Computed values

* clean ($\bar{1}$11)-oriented slab of monoclinic HfO$_{2}$, reaction Hf(dmae)* + Hdmae(g) → Hf(dmae)2* + H* (on O) (dmae = 2-dimethylaminoethoxide) at a top Hf atom (originally bonded to 6 O), surface unit cell of 1.31 nm²: HSE06-D3(BJ)//r²SCAN+rVV10 (remark: not checked against measurements; a state may be metastable; crowded by its periodic images) reaction energy for uptake of the ligand -2.27 eV
* amorphous InGaZnO$_{4}$ quenched at 270 K/ps, nearest metal to an H on metal at an O vacancy holding one H (charge +1): HSE06 ΔSCF on r²SCAN geometries (remark: not checked against measurements; a learned potential made the glass; without the cell's charged background, about 0.2 eV higher per unit of positive charge; some sites include a lasting rearrangement of the glass) Ga 2p BE shift vs. the defect-free film's Ga mean (average of 14 Ga sites) 0.02 eV, lower end of the range of Ga 2p binding-energy shifts ΔE$_{b}$ at 14 Ga sites (zero at the Ga mean of the film without defects) -0.81 eV, Ga 2p core-level binding energy shift relative to the Ga average in the defect-free film (maximum over 14 sites where the atom is Ga) 0.73 eV, Ga 2p core-level binding energy shift relative to the Ga average in the defect-free film, averaged over the 9 sites bonded to 3 O and 1 H -0.08 eV, Ga 2p core-level binding energy shift relative to the Ga average in the defect-free film, averaged over the 4 sites bonded to 4 O and 1 H 0.32 eV, Zn 2p BE shift vs. the defect-free film's Zn mean (average of 8 Zn sites) 0.24 eV